Calculated properties

Task: estimate the rSCAN result for Ba₆Au₃As₂P in Immm, orthorhombic (remark: doubtful: it includes the strain energy of another functional's geometry).
Answer: enthalpy of formation -1.1 eV atom⁻¹

Task: estimate the MGGAC result for UO2Cl2 in R-3m.
Answer: calculated band gap 2.5 eV

Q: What does r2SCAN give for the (010) surface plane of FePd₅ in Cmmm, orthorhombic (film thickness 5.7 Å)?
A: The calculated band gap is 0.0 eV.

Q: What does LDA give for the (100) surface of Ti4CoCu3 in I4mm (6.4 Å film)?
A: The N(E) within ~0.2 eV of EF is 0.926 states/eV per atom.

Task: estimate the HSE06 result for Cs₂AgAuCl₄F₂ in Fmmm, orthorhombic (remark: doubtful: two programs disagree under PBEsol).
Answer: average F nearest-neighbor distance 1.941 angstrom and average Cl nearest-neighbor distance 2.337 angstrom

Q: What does PBEsol give for Pd₃Au₈ in C2/m, monoclinic (remark: without LO-TO splitting)?
A: The ω_max(Γ) is 174 1/cm.

Task: estimate the r2SCAN result for the (101̄1) surface plane of NiAl₆ in R3̄, rhombohedral (film thickness 13.8 Å).
Answer: workfunction 4.1 eV

Q: What does HSE06 give for the neutral Vac_V defect in ZrVO₄ in P2/c, monoclinic (24 atoms/cell)?
A: The calculated largest spacing between adjacent energy levels near the Fermi level is 1.429 eV, the calculated gap between the highest occupied and lowest unoccupied levels is 0.407 eV, the net spin magnetisation per cell is 1 μB and the maximum local spin moment is 0.417 μB.

Q: What does PBEsol give for the As_Se defect (site 1 of 3) in Pb₄Sn₃S₄Se₃ in Cm, monoclinic (1 out of 9) (remark: doubtful)?
A: The substitution energy is 1.3 eV.

Task: estimate the PBEsol result for RhAsP in P2₁/c, monoclinic.
Answer: mh* (harmonic average over directions) 0.239 m_0 and median optical transition energy E_med 2.881 eV

Q: What does MACE-MPA-0 (machine-learned potential) give for an isolated sheet of Zr₆S₃Se₈Cl (intermediate defect pair)?
A: The pair interaction energy (negative = attractive) is 0.159 eV.

Task: estimate the HSE06 result for the Cd_Sc defect in KScTi₂O₆ in C2/c, monoclinic (1 out of 4).
Answer: calculated largest spacing between adjacent energy levels near the Fermi level 4.274 eV, calculated gap between the highest occupied and lowest unoccupied levels 0.285 eV, net spin magnetisation per cell 1 μB and maximum local spin moment 0.277 μB

Task: estimate the mTASK result for the neutral Snᵢ defect in Sn₃Si₄ in C2/m, monoclinic (42 atoms/cell) (remark: doubtful: the cell, or its vacuum, may be too small for this result).
Answer: N(E) within ~0.4 eV of EF 0.095 states/eV per atom

Q: What does PBEsol give for ordered In₀.₆Ga₀.₄P₀.₄Sb₀.₆ in Cm, monoclinic?
A: The calculated gap between the highest occupied and lowest unoccupied levels is 0.000 eV.

Q: What does r2SCAN give for the Cd_Ga defect (site 2 of 2) in ordered In₀.₄Ga₀.₆N in Imm2, orthorhombic (1 out of 9) (remark: doubtful: the moment doesn't fit the electron count, so bands are partly filled on this k-mesh)?
A: The net spin magnetisation per cell is 0.741 μB and the maximum local spin moment is 0.132 μB.

Q: What does BEEF-vdW give for a sheet of UNI in P4/nmm (1 layer)?
A: The energy of cleavage is 0.2 J/m².

Q: What does r2SCAN give for the (11-20) surface of TiVMo2N4 in P-6m2 (4.2 Å film)?
A: The workfunction is 3.8 eV.

Task: estimate the HSE06 result for the Lu_Sc defect in Sc₂IrNi₃ in R3̄m, rhombohedral (1 out of 8).
Answer: substitution energy 0.1 eV

Task: estimate the HSEsol result for the (010) surface plane of ordered Cd₀.₅Zn₀.₅O in Cmc2₁, orthorhombic (film thickness 6.3 Å) (remark: doubtful: this k-mesh is coarse for a metal).
Answer: E_vac − E_CBM 4.6 eV

Q: What does HSE06+BSE give for SrSnF6 in P312?
A: The Eb (lowest direct exciton) is 2.825 eV, the optical gap (lowest bright exciton) is 5.601 eV and the real part of the complex refractive index at 589 nm with excitonic effects is 1.445.

Q: What does r2SCAN give for the (100) surface plane of YRhBi₂ in P4/nmm, tetragonal (film thickness 4.5 Å)?
A: The N(E) within ~0.2 eV of EF is 0.274 states/eV per atom.

Task: estimate the PET-OMat-S (machine-learned potential) result for Sc₄Sb₃Te in Cmmm, orthorhombic.
Answer: bulk modulus 65 GPa

Task: estimate the PBEsol result for CuPt-ordered InGaSb2 in R3m.
Answer: N(E) within ~0.2 eV of EF 0.033 states/eV per atom

Q: What does PBEsol give for the neutral V_In defect (site 5 of 5) in In₁₂GaSn₃ in P4/mmm, tetragonal (32 atoms/cell)?
A: The N(E) within ~0.4 eV of EF is 0.499 states/eV per atom.

Task: estimate the HSE06 result for a neutral P-on-Al antisite in NiAs-type AlP in P63/mmc (72-atom cell).
Answer: N(E) within ~0.4 eV of EF 0.091 states/eV per atom

Q: What does r²SCAN+SOC give for the (100) surface plane of Pd₅Cu₂Sb in I4/mmm, tetragonal (film thickness 8.1 Å)?
A: The N(E) within ~0.2 eV of EF is 0.461 states/eV per atom.

Task: estimate the r2SCAN result for the neutral V_Zr defect (next to 1 La and 11 Zr) in LaZr₈ in I4/mmm, tetragonal (27 atoms/cell).
Answer: average nearest-neighbor outward relaxation at the defect site -0.142 angstrom and largest displacement of a host atom 2.148 angstrom

Task: estimate the HSE06 result for S substituting for N (next to 1 As) in Mg2AsN3 in Cmc21 (1 in 24).
Answer: calculated largest spacing between adjacent energy levels near the Fermi level 2.728 eV, calculated gap between the highest occupied and lowest unoccupied levels 0.808 eV, net spin magnetisation per cell 1 μB and maximum local spin moment 0.215 μB

Q: What does r2SCAN give for the Co_Si defect in alpha-iron disilicide (1 out of 16)?
A: The N(E) within ~0.4 eV of EF is 0.302 states/eV per atom, the spin polarization P close to the Fermi level is -2.93 %, the net spin magnetisation per cell is 1.248 μB and the maximum local spin moment is 1.322 μB.

Q: What does PET-OMAD-S (machine-learned potential) give for the Ru_Bi defect in rhombohedral dibismuth tritelluride in R3̄m, rhombohedral (1 out of 14) (remark: doubtful: it includes the strain energy of another functional's geometry)?
A: The substitution energy is 1.2 eV.

Q: What does HSE06+D3(BJ) give for an isolated sheet of WSSe in Pm, monoclinic (1 monolayer)?
A: The valence band maximum below the vacuum level is 5.7 eV.

Task: estimate the PET-OMat-S (machine-learned potential) result for InAl2P2As in P63mc.
Answer: enthalpy of formation -0.4 eV atom⁻¹